According to HSE06, GaAl$_{2}$BSb$_{4}$ (No. 156) has a density of states within about 0.2 eV of the Fermi level of 0.020 states/eV per atom. At the r²SCAN level, intermetallic TaNb$_{2}$Mo$_{5}$ (No. 139) (-0.5% biaxial strain in the (001) plane) shows a density of states within about 0.2 eV of the Fermi level of 0.512 states/eV per atom, an energy relative to the unstrained cell of 1.135 meV/atom and a mean in-plane stress, positive in tension of -2.318 GPa. At the PBEsol level, intermetallic ZrTaIr$_{2}$ (No. 6) shows a density of states within about 0.2 eV of the Fermi level of 0.620 states/eV per atom, a mean Fermi velocity of 3.866 10⁵ m/s, a shear modulus (Hill average) of 68.61 GPa, a Young's modulus (Hill average) of 187.7 GPa, a Drude plasma energy (mean over directions) of 4.428 eV and a resistivity times mean free path, ρλ (mean over directions) of 11.91 10⁻¹⁶ Ω m². At the r²SCAN-L level, the cobalt tin silicide Co$_{2}$SnSi$_{2}$ (No. 164) (on the lattice of Co2AlSi2) shows a density of states within about 0.2 eV of the Fermi level of 0.352 states/eV per atom. According to PBEsol, the calcium vanadium boride CaVB$_{4}$ (No. 191) has a density of states within about 0.2 eV of the Fermi level of 0.396 states/eV per atom, a shear modulus (Hill average) of 187.7 GPa, a Young's modulus (Hill average) of 424.3 GPa, an elastic constant C11 of 501.0 GPa, an elastic constant C12 of 63.80 GPa and an elastic constant C13 of 59.85 GPa. According to HSE12s+SOC, intermetallic RuRh$_{4}$Al$_{5}$ (No. 83) has a density of states within about 0.2 eV of the Fermi level of 0.126 states/eV per atom. According to optPBE-vdW, intermetallic Hf$_{2}$RhZn (No. 225) has a density of states within about 0.2 eV of the Fermi level of 0.886 states/eV per atom and a mean Fermi velocity of 3.759 10⁵ m/s. At the PBEsol level, the zinc yttrium carbide ZnY$_{3}$C (No. 221) (remark: doubtful: the average over energy may be far from the value at the Fermi level itself, and can even change the other way) shows a density of states within about 0.2 eV of the Fermi level of 1.338 states/eV per atom. At the HSE06 level, intermetallic Nb$_{4}$Co$_{3}$Ir (No. 139) (-3% uniaxial strain along [110]) shows a density of states within about 0.2 eV of the Fermi level of 0.755 states/eV per atom, an energy relative to the unstrained cell of 3.702 meV/atom and a uniaxial stress, positive in tension of -2.869 GPa. According to PBEsol, the scandium ruthenium phosphide Sc$_{2}$RuP (No. 38) has a density of states within about 0.2 eV of the Fermi level of 0.621 states/eV per atom, a mean Fermi velocity of 3.099 10⁵ m/s, a shear modulus (Hill average) of 45.99 GPa, a Young's modulus (Hill average) of 122.5 GPa, a Drude plasma energy (mean over directions) of 3.246 eV and a resistivity times mean free path, ρλ (mean over directions) of 17.07 10⁻¹⁶ Ω m². According to TM, YCu4Al2 (I4/mmm) has a density of states within about 0.2 eV of the Fermi level of 0.385 states/eV per atom. At the PBEsol level, Cu3Ge (I4/mmm) shows a density of states within about 0.2 eV of the Fermi level of 0.267 states/eV per atom, a mean Fermi velocity of 8.336 10⁵ m/s, a Drude plasma energy (mean over directions) of 7.014 eV, a Drude plasma energy (in the basal plane) of 7.463 eV, a Drude plasma energy (along c) of 6.017 eV and a resistivity times mean free path, ρλ (mean over directions) of 9.511 10⁻¹⁶ Ω m².